At the PBEsol level, a neutral missing chlorine atom (VCl) in FePCl (Pmn2_1, no. 31) (supercell of 24 atoms) (remark: doubtful: the moment doesn't fit the electron count, so bands are partly filled on this k-mesh) shows a calculated E_LUMO − E_HOMO of 0.000 eV.

According to PBE+D3(BJ), a two-dimensional structure of MoSSe (P-3m1, no. 164) (3-layer slab) has a calculated E_g (direct) of 1.610 eV.

At the HSE06@PBE level, ordered Cd0.5Zn0.5Te (P3m1, no. 156) shows a calculated electronic band gap of 1.6 eV.

At the PBE level, a neutral missing gallium atom (VGa) (next to 4 P) in ordered GaP0.4As0.6 (I-4m2, no. 119) (30-atom supercell, referenced to the pure elements) shows a defect formation energy of 4.1 eV.

At the PBEsol level, Hf2TaW2C5 (C2/m) shows a formation energy from the elements of -0.5 eV per atom.

At the PBE level, the (001) face of B20 nickel monosilicide (P2_13, no. 198) (thickness t = 4.5 Å) (remark: doubtful: the average over energy may be far from the value at the Fermi level itself, and can even change the other way) shows an average DOS within approximately ±0.2 eV of the Fermi level of 0.333 states/eV per atom.

At the rev-vdW-DF2 level, a two-dimensional structure of lead tin oxide PbSnO2 (P4mm, no. 99) (3-layer slab) (remark: doubtful) shows a conduction band minimum below the vacuum level of 5.6 eV.

According to LDA, a neutral niobium-on-molybdenum antisite (NbMo) in niobium molybdenum boride NbMoB4 (Pmmm, no. 47) (24-atom supercell, referenced to the pure elements) (remark: doubtful: it includes the strain energy of another functional's geometry) has a defect formation energy of -1.4 eV.

According to MACE-MPA-0 (machine-learned potential), the (001) face of argutite (germanium oxide) (thickness t = 7.2 Å) has a specific surface energy of 2.0 J/m².

According to PBE, a neutral carbon self-interstitial (C_{i}) in Zr2CN (P4/mmm, no. 123) (supercell of 32 atoms) has an average DOS within approximately ±0.4 eV of the Fermi level of 0.256 states/eV per atom.

According to PBEsol, the (11-20) face of NiAl7 intermetallic (P-6m2, no. 187) (thickness t = 5.7 Å) has an average nearest-neighbor distance of 2.561 angstrom, a slab thickness d between the centres of the outermost atoms of 4.126 angstrom and a min. internuclear distance of 2.328 angstrom.

At the PBE+D4 level, a neutral missing selenium atom (VSe) in LiSbSe2 (R-3m, no. 166) (supercell of 28 atoms) shows a calculated width of the largest electronic gap close to E_F of 0.663 eV and a calculated E_LUMO − E_HOMO of 0.663 eV.

According to PBEsol, the (11-20) face of WC-type molybdenum monophosphide (thickness t = 9.6 Å) has an average nearest-neighbor distance of 2.403 angstrom, a slab thickness d between the centres of the outermost atoms of 8.279 angstrom and a min. internuclear distance of 2.356 angstrom.

At the vdW-DF level, the (11-20) surface of AlGaMgO4 (R3m) (7.9 Å film) shows a calculated electronic band gap of 2.6 eV.

At the PBEsol level, germanium incorporated on the boron sublattice (GeB) (site 2 of 4) in ordered In0.5Al0.5B2N3 (Cm, no. 8) (1 out of 12) shows a lattice constant a of 10.79 angstrom, a unit-cell parameter b of 2.783 angstrom, a unit-cell edge length c of 6.762 angstrom, a ⟨d⟩ from the doped site to its 4 NNs of 1.853 angstrom and a relative change in volume per atom of 3.898 %.

According to PBE, a slab model of the (10-10) surface of VP (vanadium monophosphide) (thickness ≈ 8 Å, Se substituted for the outermost P) has a calculated electronic band gap of 0.0 eV.

At the MACE-MPA-0 (machine-learned potential) level, a neutral indium-on-aluminum antisite (InAl) (site 3 of 5) in InAl5PAs5 (Cm, no. 8) (36-atom supercell, referenced to the pure elements) shows a defect formation energy of 0.6 eV.

At the r2SCAN level, the (11-20) face of titanium aluminum nitride TiAlN2 (P3m1, no. 156) (thickness t = 4.7 Å) (remark: doubtful: it includes the strain energy of another functional's geometry) shows a specific surface energy of 1.8 J/m².

According to PBEsol, the (100) face of hafnium nickel silicide HfNiSi2 (Pmn2_1, no. 31) (thickness t = 5.7 Å) has an average nearest-neighbor distance of 2.425 angstrom, a slab thickness d between the centres of the outermost atoms of 4.138 angstrom and a min. internuclear distance of 2.286 angstrom.

At the r2SCAN level, a neutral missing selenium atom (VSe) (site 4 of 5) in ordered HfSnS1.5Se2.5 (Pm, no. 6) (24-atom supercell, referenced to the pure elements) (remark: doubtful: it includes the strain energy of another functional's geometry) shows a defect formation energy of 2.0 eV.

According to PBEsol, ordered Hf0.25Zr0.75S2 (Pm, no. 6) has a lattice constant a of 6.494 angstrom, a unit-cell parameter b of 3.743 angstrom and a unit-cell edge length c of 9.670 angstrom.

At the rSCAN level, the (010) face of ordered W0.5Mo0.5Si2 (P2_1/m, no. 11) (thickness t = 4.5 Å) shows an average DOS within approximately ±0.2 eV of the Fermi level of 0.548 states/eV per atom.

At the PBEsol+SOC level, the (0001) face of omega-phase zirconium (thickness t = 14.5 Å) shows an average DOS within approximately ±0.2 eV of the Fermi level of 1.240 states/eV per atom.

According to LDA, a neutral silicon self-interstitial (Si_{i}) in ordered Ge0.25Si0.75 (P2_1/m, no. 11) (32-atom supercell, Ge-rich conditions) (remark: doubtful: it includes the strain energy of another functional's geometry) has a defect formation energy of 2.9 eV.

According to revPBE, carbon incorporated on the boron sublattice (CB) (site 3 of 4) in ordered W0.5Mo0.5B2 (R3m, no. 160) (6.25% C-doped) has an average DOS within approximately ±0.4 eV of the Fermi level of 0.290 states/eV per atom.

According to PBEsol, manganese incorporated on the titanium sublattice (MnTi) in ordered Hf0.75Ti0.25C (Cmmm, no. 65) (1 out of 4) (remark: doubtful) has an average DOS within approximately ±0.4 eV of the Fermi level of 0.175 states/eV per atom, a total spin moment per cell of 2.587 μB and a maximum local spin moment of 2.347 μB.

At the PET-OMAD-S (machine-learned potential) level, the thallium indium lead iodide TlInPb2I6 (Amm2, no. 38) shows a formation energy from the elements of -0.7 eV per atom.

According to PBE+D3(BJ), Sn3S5Se (P3m1, no. 156) has a C13 of 14.11 GPa, a C33 of 29.91 GPa and a C44 of 11.16 GPa.

At the PBE level, the (0001) face of Pt2Ni intermetallic (P-3m1, no. 164) (thickness t = 6.5 Å) shows an electron work function of 5.3 eV.

At the PET-OMat-S (machine-learned potential) level, IrCu3Al5 intermetallic (Imm2, no. 44) (remark: without LO-TO splitting) shows a highest-frequency Γ mode without LO–TO splitting of 351 cm-1.

According to vdW-DF2, the copper tin oxide CuSnO2 (P4mm, no. 99) has a mean Fermi speed of 3.483 10⁵ m/s.

According to revPBE, zirconium incorporated on the hafnium sublattice (ZrHf) (next to 5 S and 1 Se) in a sheet of Hf3S4Se2 (1 out of 9) has a conduction band minimum below the vacuum level of 5.0 eV.